## BiScO₄ (C2/c, No. 15)
MS2 results
remark: doubtful: it includes the strain energy of another functional's geometry
formation energy: -2.09 eV per atom

## SnHf₂SSe₅ (P3m1, No. 156)
HSE06+D3(BJ) results
formation energy: -1.22 eV per atom

## ReSTe (P6̄m2, No. 187)
rVV10 results
formation energy: 0.00 eV per atom

## NbYGe (P4/nmm, No. 129)
DFT-PBEsol results
formation energy: -0.70 eV per atom